Calculated properties

We ran TASK on LiTaSe2 (P-6m2) and found that its hole effective mass mh* harmonically averaged over directions is 0.759 m_e.
When Cs4AuBr2Cl (P2/m) is calculated with DFT-r2SCAN (remark: doubtful), the hole effective mass mh* harmonically averaged over directions is 2.002 m_e.
We ran r2SCAN+D3(BJ) on CuNCO (P21/m) (remark: doubtful) and found that its hole effective mass mh* harmonically averaged over directions is 1.564 m_e.
When KCu2VO4 (I-42m) is calculated with DFT-r2SCAN, the hole effective mass mh* harmonically averaged over directions is 1.081 m_e.
We ran TASK on KHgInBr6 (P312) (remark: doubtful) and found that its hole effective mass mh* harmonically averaged over directions is 3.582 m_e.
We ran DFT (LDA) on Hg2C2P3N (P21) and found that its hole effective mass mh* harmonically averaged over directions is 0.395 m_e.
When ScTlGeBr6 (P312) is calculated with DFT-r2SCAN, the hole effective mass mh* harmonically averaged over directions is 2.435 m_e.
When KRb3Sr4Bi3As (I4mm) is calculated with optPBE-vdW (remark: doubtful), the hole effective mass mh* harmonically averaged over directions is 0.981 m_e.
When CaPtH4 (Immm) is calculated with DFT-PBEsol, the hole effective mass mh* harmonically averaged over directions is 0.446 m_e, the VRH shear modulus G is 20.13 GPa, the Young's modulus E in the Hill approximation is 53.29 GPa, the Poisson's ratio from the Hill-averaged bulk and shear moduli is 0.324 and the polycrystalline longitudinal sound velocity is 3.473 km/s.
We ran DFT-r2SCAN on GaVO4 (I41/a) (remark: doubtful: two programs disagree under PBEsol) and found that its hole effective mass mh* harmonically averaged over directions is 2.886 m_e.
We ran rev-vdW-DF2 on Ba4BiAsO8 (Cmmm) and found that its hole effective mass mh* harmonically averaged over directions is 1.224 m_e.
We ran DFT-PBEsol on Cs2K3NaH4Cl2 (C2) (remark: doubtful) and found that its hole effective mass mh* harmonically averaged over directions is 2.099 m_e.